First-principles data

- In₅P₂As₂Sb (Imm2, No. 44): DFT-PBEsol Debye characteristic temperature from elastic data 245.5 K
- CdHgSTe (Pm, No. 6): hybrid DFT (HSE06) calculated bandgap energy 0.61 eV
- Ti₂W₃ (R3̄m, No. 166), (0001) plane strained biaxially by +2%: DFT (r2SCAN) a-axis length 4.574 angstrom, c-axis lattice parameter 13.44 angstrom, theoretical density 13.24 g/cm^3, mean nearest-neighbor separation 2.665 angstrom, smallest first-neighbour distance of tungsten 2.597 angstrom, distance from tungsten to the furthest atom in its first coordination sphere 2.804 angstrom
- YAl2 (P6/mmm), +2% biaxial strain in the (0001) plane: hybrid DFT (HSE06) average volume per atom 21.5 Å3/atom
- Sr2CaPbS4 (P2/m): DFT (LDA) formation energy from the elements -2.02 eV per atom
- Cs₂PtF₄Cl₂ (I4/mmm, No. 139), [001] axis strained uniaxially by +1%: r²SCAN+SOC average volume per atom 23.2 Å3/atom
- CaLaIn₄ (Imm2, No. 44): rVV10 DOS near EF (about ±0.2 eV) 0.579 states/eV per atom
- BaLaZnNbO6 (P1): DFT (LDA) (remark: doubtful) electron effective mass 1.94 m_e
- CrCo₅ (P4/mmm, No. 123): DFT (r2SCAN) average volume per atom 10.9 Å3/atom
- Ta₈Si₃C (P422, No. 89): DFT (r2SCAN) DOS near EF (about ±0.4 eV) 0.491 states/eV per atom
- Ta4AsP7 (P1): GAM average volume per atom 15.2 Å3/atom
- CsLi₂P (R3̄m, No. 166): QSGW calculated lowest direct band-gap energy E_dir 2.086 eV
- FePb (P6/mmm, No. 191): hybrid DFT (HSE06) (remark: without LO-TO splitting) highest optical phonon frequency at Γ 225 cm^-1
- BiSF (P63mc): r²SCAN+D3(BJ)-ATM (remark: without LO-TO splitting) highest optical phonon frequency at Γ 284 cm^-1
- WNi₂Al (P6₃/mmc, No. 194): DFT-PBEsol lowest Γ-point phonon frequency excluding acoustic modes (imaginary reported as negative) 120.3 cm^-1, e-ph resistivity at 300 K (I ∥ ab) 100.5 μΩ·cm, c-axis electron-phonon resistivity at 300 K 62.52 μΩ·cm, electron-phonon coupling constant λ 0.410, electron mean free path (EMFP) at 300 K 2.167 nm
- Cr₃MnSn₂ (P4mm, No. 99): hybrid DFT (HSE06) DOS near EF (about ±0.2 eV) 0.611 states/eV per atom